When the 60 In atoms in amorphous InZnO_x (In/Zn = 5/1) (quenched structure 7, no defects) is calculated with r²SCAN (remark: not checked against measurements; a learned potential made the glass), the standard deviation over atoms of the initial-state In 1s shift is 0.25 eV, the lowest initial-state In 1s binding-energy shift (relative to their mean) is -0.58 eV and the highest initial-state In 1s binding-energy shift (relative to their mean) is 0.74 eV.
We ran r²SCAN on the 24 In atoms in amorphous In-Ga-Zn oxide (In:Ga:Zn = 2:3:1) (defect-free, quenched sample 8) (remark: not checked against measurements; a learned potential made the glass) and found that its standard deviation over atoms of the initial-state In 1s shift is 0.31 eV, its lowest initial-state In 1s binding-energy shift (relative to their mean) is -0.86 eV and its highest initial-state In 1s binding-energy shift (relative to their mean) is 0.66 eV.
We ran r²SCAN on the 42 In atoms in amorphous In-Ga-Zn oxide (In:Ga:Zn = 3:1:1) (defect-free, quenched sample 8) (remark: not checked against measurements; a learned potential made the glass) and found that its standard deviation over atoms of the initial-state In 1s shift is 0.25 eV, its lowest initial-state In 1s binding-energy shift (relative to their mean) is -0.63 eV and its highest initial-state In 1s binding-energy shift (relative to their mean) is 0.68 eV.